First-principles data

Calculations on Li1 O3 V1 (space group #14) with a symmetry test for piezoelectricity yield a maximum thickness-mode coupling k_t² for longitudinal bulk acoustic waves of 0.0 %, a maximum longitudinal piezoelectric coefficient d33 of 0.0 pC/N, an absolute c-axis piezoelectric strain coefficient d33 of 0.0 pC/N, a maximum longitudinal piezoelectric constant e33 of 0.00 C m⁻², a max. clamped-film piezoelectric constant e31,f of 0.00 C m⁻² and a piezoelectric voltage coefficient g33 along the direction of its maximum of 0.0 mV m/N.